dissociative electron capture by gaseous PHCl to give PH + Cl⁻ / ωB97M-V//ωB97X-D3(BJ) (remark: not checked against measurements) / thermochemical threshold at 0 K -0.18 eV
the gas-phase ion-pair formation e⁻ + WF5(SMe) → WF4(SMe)⁺ + F⁻ + e⁻ / PBE0-D3(BJ)//ωB97X-D3(BJ) (remark: not checked against measurements) / thermochemical threshold at 0 K 9.27 eV
gas-phase dissociative ionization e⁻ + LaH(OMe)2 → LaH(OMe) + OCH3⁺ (rearranged) + 2 e⁻ / r2SCAN-D4//ωB97X-D3(BJ) (remark: not checked against measurements) / thermochemical threshold at 0 K 11.96 eV
gas-phase ion-pair dissociation e⁻ + WH<sub>5</sub> → WH<sub>4</sub>⁺ + H⁻ + e⁻ / B2GP-PLYP-D3(BJ)//ωB97X-D3(BJ) (remark: not checked against measurements) / thermochemical threshold at 0 K 10.66 eV
the gas-phase dissociative ionization e⁻ + InCpCl2 → InCl2⁺ + Cp + 2 e⁻ / r2SCAN-D4//ωB97X-D3(BJ) (remark: not checked against measurements) / thermochemical threshold at 0 K 10.29 eV
gas-phase dissociative electron attachment e⁻ + HfCpBr2 → HfBr2⁻ + Cp / ωB97M-V//ωB97X-D3(BJ) (remark: not checked against measurements) / thermochemical threshold at 0 K 3.25 eV
gas-phase dissociative electron attachment e⁻ + SiF2(NHMe) → SiF2 + NHMe⁻ / CCSD(T)//ωB97X-D3(BJ) (remark: not checked against measurements) / thermochemical threshold at 0 K 1.84 eV
gas-phase dissociative ionization e⁻ + Ni(EtCp)2 → Ni(EtCp) + EtCp⁺ + 2 e⁻ / PBE0-D3(BJ)//ωB97X-D3(BJ) (remark: not checked against measurements; a ground state's spin is unsure) / thermochemical threshold at 0 K 11.34 eV
the gas-phase dissociative electron attachment e⁻ + WCl(OH) → W(OH)⁻ + Cl / r2SCAN-D4//ωB97X-D3(BJ) (remark: not checked against measurements; a ground state's spin is unsure) / thermochemical threshold at 0 K 3.85 eV
the gas-phase dissociative electron attachment e⁻ + CF2I2 → CFI2⁻ + F / B2GP-PLYP-D3(BJ)//ωB97X-D3(BJ) (remark: not checked against measurements) / thermochemical threshold at 0 K 2.20 eV
dissociative electron capture by gaseous NiI(NH<sub>2</sub>) to form the NiI⁻ anion and neutral NH<sub>2</sub> / ωB97M-V//ωB97X-D3(BJ) (remark: not checked against measurements; a ground state's spin is unsure) / thermochemical threshold at 0 K 1.43 eV
gas-phase ion-pair formation e⁻ + Cr(acac)2 → Cr(acac)⁺ + acac⁻ + e⁻, acac: acetylacetonato / PBE0-D3(BJ)//ωB97X-D3(BJ) (remark: not checked against measurements) / thermochemical threshold at 0 K 8.18 eV
gas-phase ionizing electron–ZrCl<sub>3</sub>(O<sub>2</sub>CH) collision yielding ZrCl<sub>3</sub> + O<sub>2</sub>CH⁺ + 2e (fragment ion rearranged) / B2GP-PLYP-D3(BJ)//ωB97X-D3(BJ) (remark: not checked against measurements) / thermochemical threshold at 0 K 12.83 eV
gas-phase dissociative ionization e⁻ + PbMe4 → PbMe3 + CH3⁺ + 2 e⁻ / CCSD(T)//ωB97X-D3(BJ) (remark: not checked against measurements) / thermochemical threshold at 0 K 12.28 eV
the gas-phase dissociative electron attachment e⁻ + Ga(allyl) → Ga⁻ + allyl / PBE0-D3(BJ)//ωB97X-D3(BJ) (remark: not checked against measurements; an atom's spin-orbit lowering may be too small) / thermochemical threshold at 0 K 1.90 eV
the gas-phase ion-pair formation e⁻ + BMeI2 → BI2⁺ + CH3⁻ + e⁻ / CCSD(T)//ωB97X-D3(BJ) (remark: not checked against measurements) / thermochemical threshold at 0 K 11.04 eV
gas-phase dissociative electron attachment e⁻ + nPrSH → nPr + SH⁻, parent molecule: 1-propanethiol / r2SCAN-D4//ωB97X-D3(BJ) (remark: not checked against measurements) / thermochemical threshold at 0 K 0.69 eV
dissociative electron capture by gaseous WF<sub>2</sub>(OH) to give WF(OH) + F⁻ / B2GP-PLYP-D3(BJ)//ωB97X-D3(BJ) (remark: not checked against measurements; a ground state's spin is unsure) / thermochemical threshold at 0 K 1.91 eV
electron-impact cracking of MnO<sub>2</sub>Cl gas to MnO<sub>2</sub>⁺ + Cl + 2e⁻ / PBE0-D3(BJ)//ωB97X-D3(BJ) (remark: not checked against measurements; the double hybrid and the other functionals disagree; a ground state's spin is unsure) / thermochemical threshold at 0 K 13.47 eV
gas-phase dissociative ionization e⁻ + GaMe2(NHMe) → GaMe(NHMe) + CH3⁺ + 2 e⁻ / r2SCAN-D4//ωB97X-D3(BJ) (remark: not checked against measurements) / thermochemical threshold at 0 K 13.17 eV
the gas-phase dissociative ionization e⁻ + Al(iBu)3 → Al(iBu)2⁺ + iBu + 2 e⁻ / PBE0-D3(BJ)//ωB97X-D3(BJ) (remark: not checked against measurements) / thermochemical threshold at 0 K 8.79 eV
the gas-phase dissociative electron attachment e⁻ + Ta(OEt)4 → Ta(OEt)3⁻ + OEt / ωB97M-V//ωB97X-D3(BJ) (remark: not checked against measurements; a structure keeps a stray imaginary mode) / thermochemical threshold at 0 K 4.14 eV
the gas-phase dissociative electron attachment e⁻ + AgBr → Ag + Br⁻ / ωB97M-V//ωB97X-D3(BJ) (remark: not checked against measurements) / thermochemical threshold at 0 K -0.37 eV
electron-impact cracking of GeHFCl gas to GeHF⁺ + Cl + 2e⁻ / ωB97M-V//ωB97X-D3(BJ) (remark: not checked against measurements) / thermochemical threshold at 0 K 12.25 eV
gas-phase reaction e + SiFCl → SiCl + F⁺ + 2e / CCSD(T)//ωB97X-D3(BJ) (remark: not checked against measurements) / thermochemical threshold at 0 K 23.66 eV
gas-phase ion-pair dissociation e⁻ + InClI<sub>2</sub> → InI<sub>2</sub>⁺ + Cl⁻ + e⁻ / PBE0-D3(BJ)//ωB97X-D3(BJ) (remark: not checked against measurements) / thermochemical threshold at 0 K 7.43 eV
the gas-phase dissociative ionization e⁻ + BF3(OMe2) → BF2(OMe2)⁺ + F + 2 e⁻ / r2SCAN-D4//ωB97X-D3(BJ) (remark: not checked against measurements) / thermochemical threshold at 0 K 12.35 eV
gas-phase dissociative ionization e⁻ + SnMe2(OMe) → SnMe2⁺ + OCH3 + 2 e⁻ / r2SCAN-D4//ωB97X-D3(BJ) (remark: not checked against measurements) / thermochemical threshold at 0 K 9.81 eV
dissociative (e,2e) ionization of gas-phase SnH<sub>2</sub>(OH)<sub>2</sub> to OH⁺ and neutral SnH<sub>2</sub>(OH) / CCSD(T)//ωB97X-D3(BJ) (remark: not checked against measurements) / thermochemical threshold at 0 K 16.96 eV
the gas-phase dissociative electron attachment e⁻ + CCl2BrI → CCl2I⁻ + Br / PBE0-D3(BJ)//ωB97X-D3(BJ) (remark: not checked against measurements) / thermochemical threshold at 0 K 0.10 eV
the gas-phase dissociative electron attachment e⁻ + n-C4H10 → nBu⁻ + H, parent molecule: butane / B2GP-PLYP-D3(BJ)//ωB97X-D3(BJ) (remark: not checked against measurements) / thermochemical threshold at 0 K 4.31 eV
dissociative electron ionisation of an isolated W(CO)<sub>4</sub>(PF<sub>3</sub>) molecule into W(CO)<sub>4</sub>⁺, neutral PF<sub>3</sub> and 2 outgoing electrons / PBE0-D3(BJ)//ωB97X-D3(BJ) (remark: not checked against measurements) / thermochemical threshold at 0 K 10.06 eV